Simulation summary

ordered Hf$_{0.6}$Zr$_{0.4}$S$_{0.2}$Se$_{1.8}$ [#156], Sb replacing Se ($\mathrm{Sb_{Se}}$) (site 1 of 9), 1 in 36; rVV10; substitution energy 2.33 eV
La$_{4}$Pt$_{3}$Ag [#25], Zn replacing Ag ($\mathrm{Zn_{Ag}}$), 1 in 4; DFT-HSE06; substitution energy -0.13 eV
La$_{3}$Se$_{2}$S [#164], O replacing S ($\mathrm{O_{S}}$), 1 in 4; DFT-PBEsol; substitution energy -0.57 eV
ordered Ti$_{2}$CGe$_{0.5}$Sn$_{0.5}$ [#187], Mg replacing Sn ($\mathrm{Mg_{Sn}}$), 1 in 4; DFT-r2SCAN (remark: doubtful); substitution energy 0.27 eV
O1-NiO2 [P-3m1], In substituting for Ni, 1 in 9; DFT (LDA) (remark: doubtful: it includes the strain energy of another functional's geometry); substitution energy 0.78 eV
IrCoNi2Al4 [R-3m], Pd substituting for Ir, 1 in 4; DFT-HSE06 (remark: doubtful); substitution energy 0.53 eV
BaCuSi [#198], Y replacing Ba ($\mathrm{Y_{Ba}}$), 1 in 8; DFT-PBEsol; substitution energy -0.11 eV
Na$_{2}$AcSbTe$_{4}$ [#10], Se replacing Te ($\mathrm{Se_{Te}}$) (next to 1 Ac, 3 Na and 2 Sb), 1 in 16; DFT-PBEsol; substitution energy -0.35 eV
orthorhombic copper germanium selenide, Br replacing Se ($\mathrm{Br_{Se}}$) (next to 2 Cu and 2 Ge), 1 in 15; DFT-HSE06 (remark: doubtful: a missing or small moment may come from starting with too little spin, or none); substitution energy 0.71 eV
1T-niobium disulfide, Sb replacing Nb ($\mathrm{Sb_{Nb}}$), 1 in 9; DFT-r2SCAN (remark: doubtful: it includes the strain energy of another functional's geometry); substitution energy 2.87 eV
ordered SnS$_{0.5}$Se$_{1.5}$ [#156], In replacing Sn ($\mathrm{In_{Sn}}$) (site 1 of 4), 1 in 12; r2SCAN+rVV10; substitution energy 0.45 eV
Y$_{3}$NiAlS$_{7}$ [#173], Cl replacing S ($\mathrm{Cl_{S}}$) (site 3 of 3), 1 in 14; PET-OMat-S (machine-learned potential); substitution energy -0.82 eV
ordered Mg$_{0.625}$Zn$_{0.375}$O [#139], Cu replacing Mg ($\mathrm{Cu_{Mg}}$) (site 2 of 2), 1 in 10; PET-OMat-S (machine-learned potential); substitution energy 4.74 eV
alpha-LiBi, Sn replacing Bi ($\mathrm{Sn_{Bi}}$), 1 in 16; PET-OMat-S (machine-learned potential); substitution energy 0.06 eV
A15 Nb$_{3}$Rh, Co replacing Rh ($\mathrm{Co_{Rh}}$), 1 in 8; DFT-r2SCAN; substitution energy 1.27 eV
V$_{4}$Mo$_{3}$Co [#123], Nb replacing Mo ($\mathrm{Nb_{Mo}}$) (8-fold site), 1 in 12; DFT-PBEsol; substitution energy 0.32 eV